Simulation summary

amorphous GaZnO_x (Ga/Zn = 2/1), O atom (bonded to 2 Ga and 1 Zn; 3.22 Å from the defect) at an O vacancy holding two H (charge +2; as one H on metal and a hydroxyl; the missing O was bonded to 3 Ga; nearest metals Ga at 1.6 Å, Ga at 2.0 Å, Ga at 2.3 Å, Zn at 3.1 Å and Ga at 3.2 Å) by LAK on r2SCAN geometries (remark: such values missed their lab check; a learned potential made the glass) → ¹⁷O C_Q 5.12 MHz
amorphous In-Ga-Zn-O (In:Ga:Zn = 4:2:3), O atom (bonded to 3 In; 2.82 Å from the defect) at an O vacancy holding two H (charge 0; as two H on metals; the missing O was bonded to 3 In; nearest metals In at 1.9 Å, In at 2.2 Å, In at 2.3 Å, Zn at 2.9 Å and Zn at 3.2 Å) by LAK on r2SCAN geometries (remark: such values missed their lab check; a learned potential made the glass; the sign means little, as η is near 1) → ¹⁷O C_Q 4.67 MHz
amorphous In-Ga-Zn-O (In:Ga:Zn = 1:4:1), O atom (bonded to 3 Ga; 2.30 Å from the defect) at an O vacancy holding one H (charge -1; as H on metal; the missing O was bonded to 1 In and 2 Ga; nearest metals Ga at 1.5 Å, In at 1.6 Å, Ga at 2.3 Å, Ga at 3.3 Å and Zn at 3.6 Å) by LAK on r2SCAN geometries (remark: such values missed their lab check; a learned potential made the glass; metals trap two of the electrons, and in HSE06 such forms are almost never as stable as charge +1) → ¹⁷O C_Q 6.85 MHz
InGaZnO4 (amorphous, quench rate = 3 K/ps), O atom (bonded to 1 In, 1 Ga and 2 Zn at 1.89 to 2.17 Å), melt-quench model no. 5, without defects by DFT-r2SCAN (remark: such values missed their lab check; a learned potential made the glass) → ¹⁷O C_Q -2.59 MHz, η (EFG) 0.33
amorphous In-Ga-Zn-O (In:Ga:Zn = 1:2:1), O atom (bonded to 1 In, 2 Ga and 1 Zn; 3.08 Å from the defect) at an O vacancy (charge 0; the missing O was bonded to 2 Ga and 1 Zn; nearest metals Ga at 1.5 Å, Ga at 1.6 Å, Zn at 2.1 Å, Zn at 3.4 Å and Ga at 3.5 Å) by LAK on r2SCAN geometries (remark: such values missed their lab check; a learned potential made the glass) → ¹⁷O C_Q 1.45 MHz
amorphous In-Ga-Zn-O (In:Ga:Zn = 1:3:6), O atom (bonded to 1 Ga and 2 Zn; 2.81 Å from the defect) at an O vacancy (charge 0; the missing O was bonded to 1 Ga and 2 Zn; nearest metals Zn at 1.6 Å, Ga at 1.6 Å, Zn at 2.2 Å, Zn at 2.6 Å and Ga at 3.3 Å) by DFT-r2SCAN (remark: such values missed their lab check; a learned potential made the glass) → ¹⁷O C_Q 4.23 MHz, η (EFG) 0.51
amorphous In-Ga-Zn oxide (In:Ga:Zn = 1:1:4), O atom (bonded to 1 In, 1 Ga and 1 Zn; 3.84 Å from the defect) at an O vacancy (charge 0; the missing O was bonded to 1 Ga and 2 Zn; nearest metals Ga at 1.5 Å, Zn at 1.7 Å, Zn at 1.7 Å, Zn at 3.4 Å and Zn at 3.4 Å) by HSE06 on r2SCAN geometries (remark: such values missed their lab check; a learned potential made the glass) → ¹⁷O C_Q 5.28 MHz
amorphous In-Ga-Zn oxide (In:Ga:Zn = 4:1:1), O atom (bonded to 3 In and 1 Zn; 2.91 Å from the defect) at interstitial H (charge -1; as H on metal; nearest metals In at 1.9 Å, Zn at 2.0 Å, In at 2.0 Å, Ga at 3.2 Å and In at 3.5 Å) by HSE06 on r2SCAN geometries (remark: such values missed their lab check; a learned potential made the glass; usually not the lowest form at this charge) → ¹⁷O C_Q 3.22 MHz
amorphous In-Ga-Zn-O (In:Ga:Zn = 10:1:1), O atom (bonded to 2 In and 1 Ga; 3.60 Å from the defect) at an O vacancy holding one H (charge +1; as H on metal; the missing O was bonded to 3 In; nearest metals In at 2.1 Å, In at 2.2 Å, In at 2.3 Å, In at 3.5 Å and In at 3.8 Å) by LAK on r2SCAN geometries (remark: such values missed their lab check; a learned potential made the glass) → ¹⁷O C_Q 5.04 MHz
amorphous In-Ga-Zn oxide (In:Ga:Zn = 2:3:1), O atom (bonded to 2 In and 1 Ga at 1.81 to 2.16 Å), defect-free, quenched sample 2 by HSE06 on r2SCAN geometries (remark: such values missed their lab check; a learned potential made the glass) → ¹⁷O C_Q 4.49 MHz
In2O3 in the amorphous phase, O atom (bonded to 4 In at 2.12 to 2.25 Å), melt-quench model no. 4, without defects by DFT-r2SCAN (remark: such values missed their lab check; a learned potential made the glass) → ¹⁷O C_Q 2.05 MHz, η (EFG) 0.63
Ga2O3 in the amorphous phase, O atom (bonded to 3 Ga; 2.78 Å from the defect) at an O vacancy holding one H (charge +1; as H on metal; the missing O was bonded to 3 Ga; nearest metals Ga at 1.7 Å, Ga at 2.5 Å, Ga at 2.6 Å, Ga at 3.6 Å and Ga at 3.6 Å) by LAK on r2SCAN geometries (remark: such values missed their lab check; a learned potential made the glass; includes a lasting rearrangement of the glass; the sign means little, as η is near 1) → ¹⁷O C_Q -5.26 MHz
amorphous GaZnO_x (Ga/Zn = 1/5), O atom (bonded to 1 Ga and 2 Zn; 2.98 Å from the defect) at interstitial H (charge +1; as a hydroxyl; nearest metals Zn at 2.3 Å, Zn at 2.4 Å, Zn at 2.5 Å, Zn at 2.7 Å and Zn at 3.0 Å) by DFT-r2SCAN (remark: such values missed their lab check; a learned potential made the glass) → ¹⁷O C_Q 3.57 MHz, η (EFG) 0.03
amorphous InGaO_x (In/Ga = 3/1), O atom (bonded to 3 In; 2.87 Å from the defect) at interstitial H (charge -1; as H on metal; nearest metals In at 1.8 Å, In at 2.0 Å, Ga at 3.3 Å, Ga at 3.4 Å and Ga at 3.5 Å) by HSE06 on r2SCAN geometries (remark: such values missed their lab check; a learned potential made the glass; usually not the lowest form at this charge; includes a lasting rearrangement of the glass) → ¹⁷O C_Q 4.70 MHz
amorphous InZnO_x (In/Zn = 5/1), O atom (bonded to 3 In and 1 Zn; 3.29 Å from the defect) at an O vacancy (charge +2; the missing O was bonded to 4 In; nearest metals In at 2.1 Å, In at 2.2 Å, In at 2.3 Å, In at 2.3 Å and In at 3.4 Å) by LAK on r2SCAN geometries (remark: such values missed their lab check; a learned potential made the glass; includes a lasting rearrangement of the glass; the sign means little, as η is near 1) → ¹⁷O C_Q -0.80 MHz
amorphous In-Ga-Zn-O (In:Ga:Zn = 1:3:2), O atom (bonded to 2 Ga and 1 Zn; 3.89 Å from the defect) at an O vacancy (charge 0; the missing O was bonded to 3 Ga; nearest metals Ga at 1.4 Å, Ga at 1.7 Å, Ga at 2.1 Å, Ga at 3.5 Å and Ga at 3.5 Å) by DFT-r2SCAN (remark: such values missed their lab check; a learned potential made the glass; the sign means little, as η is near 1) → ¹⁷O C_Q -4.87 MHz, η (EFG) 0.95